First-principles data

Q: What does r²SCAN give for wurtzite CdSe, space group P6₃mc (No. 186), doped with I at 1.39% of the Se sites (2.4×10^20 cm^-3) (neutral impurity under periodic boundary conditions, site-symmetry group 3m, cell constrained to the undoped r2SCAN+rVV10 lattice) (remark: not checked against measurements)?
A: The avg. NN bond length at the I atom is 3.004 Å, the shortest I nearest-neighbor distance is 2.996 Å, the maximum nearest-neighbour distance of I is 3.027 Å, the distance of I from the ideal lattice position is 0.02 Å and the average nearest-neighbor distance of the replaced atom in the undoped crystal is 2.642 Å.

Q: What does r²SCAN give for migration of the Ar interstitial in hexagonal AlTi2C in P63/mmc (on the way Ar takes a site of Al and pushes that atom out, at the highest saddle for diffusion within the (001) plane, Ar next to 2 Ti and 3 Al, host Al displaced off the lattice sites)?
A: The lower vibrational energy ħω of Ar perpendicular to the migration path (host atoms fixed) is 18 meV and the energy ħω of the higher of the two Ar modes transverse to the diffusion path (frozen lattice) is 23 meV.

Task: estimate the optB86b-vdW on r2SCAN geometries result for Pd diffusion via vacancies in hexagonal tantalum disilicide in P6222 (occupying the Ta lattice site, associated with a missing Ta atom) (remark: not checked against measurements; an upper bound; activation energies built on it missed their lab check).
Answer: 3D migration barrier 5.17 eV and maximum saddle-point energy of the dopant-moving jumps, with the lowest dopant–vacancy pair as zero 4.57 eV

Q: What does r2SCAN on HSE06 geometries give for N on O's site next to N on O's site in cubic Y2O3 in Ia-3 (charge +3, spin 1/2, about C1 symmetry, nucleus: N with 1 N at 1.18 Å and 3 Y at 2.42 to 2.78 Å, part of the defect, 1.18 Å from the atom with the most spin) (remark: in a test radical the isotropic part was over 25% off the all-electron value)?
A: The isotropic hyperfine parameter A_iso of ¹⁴N is 16.1 MHz and the ¹⁴N anisotropic hyperfine constant b (A∥ = a + 2b) is 23.4 MHz.

Q: What does binary-encounter-Bethe (BEB) theory on G0W0 levels//ωB97X-D3(BJ) give for gaseous GaCl2(SMe) (name: dichloro(methanethiolato)gallium) (remark: not checked against measurements)?
A: The Maxwellian electron-impact ionization rate coefficient at Te = 2 eV is 3.6e-16 m³/s, the Maxwellian electron-impact ionization rate coefficient at Te = 3 eV is 3.3e-15 m³/s, the Maxwellian electron-impact ionization rate coefficient at Te = 5 eV is 2.2e-14 m³/s and the Maxwellian electron-impact ionization rate coefficient at Te = 10 eV is 1.2e-13 m³/s.

Task: estimate the r2SCAN+rVV10 result for the band of the Rh-N stretch of NH2 bonded to N and Rh (mixed with the skeletal bend at NH bonded to N and two Rh; one mode per cell) at the reacting site after the step N2H4 → NHNH2* + H* (N2H4 dissociates at a bond to H) on Rh(111) with no preadsorbed species (slab model with a cell area of 1.0 nm²) (remark: the product may have lower forms).
Answer: mean internuclear distance r of the bonds taking part in the stretch 2.116 Å, bond-projected interatomic force constant in Cartesian coordinates 5.2 eV/Å² and proportion of the band due to the named motion 48 %

Q: What does ωB97M-V//ωB97X-D3(BJ) give for the gas-phase dissociation PMe2(OiPr)⁺ → PMe2 + OiPr⁺ (rearranged) (remark: not checked against measurements)?
A: The E_diss at 0 K is 1.69 eV.

Q: What does GGA-PBEsol give for a kink in the B step (close-packed, with a triangular microfacet) on the (111) surface of Co in Fm-3m (unreconstructed, from the vicinal (13 15 7) surface with kinks 8.6 Å apart and terraces 7.1 Å wide, mean over the Co atoms with 9 neighbours within 2.94 Å)?
A: The outward displacement from the bulk position normal to the vicinal surface is -0.04 Å, the mean bond strain with respect to the bulk crystal is -1.1 %, the occupied d-band center relative to the Fermi level is -2.10 eV and the local magnetic moment is 1.71 μ_B.

Task: estimate the GGA-PBEsol result for the band of the antisymmetric Ge-Si stretch of Si bonded to two Cl and two Ge (mixed with the skeletal bend at Si bonded to two Cl and two Ge; one mode per cell) at the reacting site after the step SiCl2(g) → SiCl2* (at neighbouring atoms of two dimers in one row (bare Ge and bare Ge)) on bare Si(001) slab with the (2×1) reconstruction (slab model with a cell area of 2.4 nm²) (remark: not checked against measurements; the product may have lower forms; rough, from few k-points).
Answer: absolute IR intensity A per cell (E ∥ surface, both directions summed) 31 km/mol

Task: estimate the DD-r2SCAN result for the Mg-H pair (Mg(Hf)–H(i)) in hafnium zirconate in Pc (overall spin moment 1 μB when the defect charge is 0, 0 μB when it is -1, metastable arrangement when it is 0) (remark: one charge is never the lowest (negative U); the host itself traps this carrier about as well).
Answer: (0/−) defect level above the top of the valence band 1.05 eV and (0/−) defect level below the bottom of the conduction band 5.28 eV

Q: What does PBEsol ΔSCF on r2SCAN+rVV10 geometries give for a surface O atom (bonded to Al, and to Si of the adsorbate; level with the adsorbate-free surface's top heavy atom) beside the adsorbed product of the step O-H* + SiMe3(NMe2) → O-SiMe3* + HNMe2 on hydroxylated α-Al2O3(0001), with 5.1 terminal OH and 5.1 bridging OH per nm² (coverage 0.73 per nm²) (remark: its lab check passed, but had no case like this; the product may have lower forms)?
A: The EB(O 1s) (adsorbate-free surface E_vac = 0, calibrated to one experimental line) is 536.04 eV and the EB(O 1s) − EB(substrate O 1s) is -0.47 eV.

Q: What does RPBE//r2SCAN+rVV10 give for the reaction O-H* + ZnEt2 → O-ZnEt* + C2H6 (first ligand exchange) on hydroxylated m-HfO2(-111) surface bearing 2.3 terminal and 2.3 bridging OH plus 2.3 H2O per nm² (1.31 nm² simulation cell) (remark: not checked against measurements; other bonds change too)?
A: The ΔE_rxn from the separated reactants to the separated products is -0.24 eV, the reaction energy excluding product desorption (separated reactants to adsorbed products) is 0.04 eV and the desorption energy of the volatile product is -0.28 eV.

Task: estimate the r2SCAN+rVV10 result for an individual Ti atom on the (0001) surface of Re (remark: this method missed its lab check on barriers).
Answer: adatom migration barrier for hopping in the most favourable direction 0.176 eV

Task: estimate the RPBE result for tungsten diffusion along the [-111]-tilt Σ13 (431) symmetric grain boundary in bcc Mo (remark: the same calculation in r2SCAN missed its lab check).
Answer: energy of substitutional W relative to the lowest-energy W configuration there 0.00 eV, energy of substitutional W paired with an Mo-site vacancy, relative to the lowest-energy W state there 1.64 eV and energy penalty for W as an interstitial or interstitialcy relative to its most stable state there 2.07 eV

Task: estimate the HSE06 result for Be on Si's site next to interstitial H in 4H-SiC in P63mc (4H polytype, charge 0, spin 1/2, on the quasi-cubic site of Si, about C1 symmetry).
Answer: integrated spin density summed over all Be sites 0.05 electrons, integrated spin density summed over all C sites 0.91 electrons, integrated spin density summed over all H sites 0.01 electrons and integrated spin density summed over all Si sites 0.03 electrons

Task: estimate the r²SCAN result for Ir incorporated on the Zn sublattice (IrZn) in zinc monoxide (overall spin moment 1 μB when the defect charge is +2, 2 μB when it is +1) (remark: from an extrapolated curve; such values missed their lab check).
Answer: reorganization energy in charge state +1, from the optimized geometry of charge state +2 0.91 eV and electron–phonon coupling strength (Huang–Rhys factor) in charge state +1, from the geometry of charge state +2 35

Task: estimate the binary-encounter-Bethe (BEB) theory on Hartree-Fock orbitals with an ωB97M-V threshold result for gaseous ScPhCl2 (name: dichloro(phenyl)scandium) (remark: not checked against measurements).
Answer: total cross section for ionization by electron impact at 10 eV 0.0780 Å², total cross section for ionization by electron impact at 12 eV 0.782 Å², total cross section for ionization by electron impact at 15 eV 3.25 Å², total cross section for ionization by electron impact at 20 eV 8.04 Å², total cross section for ionization by electron impact at 30 eV 14.7 Å² and total cross section for ionization by electron impact at 50 eV 20.1 Å²

Task: estimate the PBEsol ΔSCF on r2SCAN+rVV10 geometries result for a Co atom (bonded to 7 C, and to Ga of the surface) of intact adsorbed CoCp(CO)2 on clean GaAs(110) (coverage 0.74 × 10¹⁴ cm⁻²) (remark: its lab check passed, but had no case like this; its calibration, in a metal, may not carry over; less sure, as electrons probably drifted into a level that the hole pulls down; less sure for a transition metal in a compound).
Answer: EB(Co 2p3/2) (adsorbate-free surface E_vac = 0, calibrated to one experimental line) 785.83 eV

Task: estimate the PBEsol on HSE06 geometries result for substitutional Cu (CuGe) in germanium (at the measured lattice, charge 0, spin 1/2, about Cs symmetry, nucleus: Ge with 1 Cu at 2.30 Å and 3 Ge at 2.45 Å, 2.3 Å from the atom with the most spin) (remark: probably depends on the cell's size; sensitive to the k-mesh; rough, as it's sensitive to the k-mesh; the isotropic part lacks core polarization).
Answer: a_iso(⁷³Ge) 2.64 MHz and ⁷³Ge dipolar hyperfine constant T (A∥ = a_iso + 2T) 0.19 MHz

Task: estimate the RPBE//rev-vdW-DF2 result for the decomposition of Si3H8* to SiH3SiH2SiH2* + H* over silicon-terminated tetragonal MoSi2(112) with preadsorbed bromine (6.5 atoms/nm²) (periodic surface cell of 1.24 square nanometres) (remark: the surface itself rearranges; the layer rearranges into a higher form than its reference, and a lower one may exist; the layer has a lower arrangement that the search missed).
Answer: ETS − E(separately adsorbed products) 1.09 eV

Task: estimate the PBEsol ΔSCF on r2SCAN+rVV10 geometries result for an O atom (bonded to C; accepting an H bond from O) of intact adsorbed hexafluoroacetylacetone (enol) on clean Cu2O(111) (coverage 0.81 × 10¹⁴ cm⁻²) (remark: not checked against measurements; another termination may be more stable; the surface is metastable, as it has a lower form; includes a rearrangement of the slab; at best metastable, as a reacted form is lower; less sure, as electrons probably drifted into a level that the hole pulls down).
Answer: ΔEB(O 1s) vs. O bonded to C in gas-phase Hhfac -2.65 eV

Q: What does harmonic transition-state theory on optB88-vdW//rev-vdW-DF2 give for CH3CNH(ads) → CH2CNH(ads) + H(ads) on the Pt(111) surface (remark: the same calculation in rev-vdW-DF2 missed its lab check on barriers)?
A: The log10 of the rate constant of the forward reaction in s⁻¹ at 200 °C is -1.2, the log10 of the rate constant of the forward reaction in s⁻¹ at 300 °C is 1.1, the log10 of the rate constant of the forward reaction in s⁻¹ at 400 °C is 2.8 and the log10 of the site-normalized backward rate constant in s⁻¹ at unit coverages, 300 °C is 6.4.

Task: estimate the LDA result for 2D SiGeSe2 (SnS prototype), top Si+Se, bottom Ge+Se (paraelectric phase, fully relaxed) (remark: not checked against measurements; the gap closes, so it's sensitive to the k-mesh).
Answer: energy measured from that of the polar phase 35.37 meV per 4-atom cell

Task: estimate the rev-vdW-DF2 result for the reaction NH2* + O* → NH* + OH* on Sc/Si-terminated ScSi(010) (axes c < a < b) (remark: this method missed its lab check).
Answer: activation energy relative to the separately adsorbed reactants 1.14 eV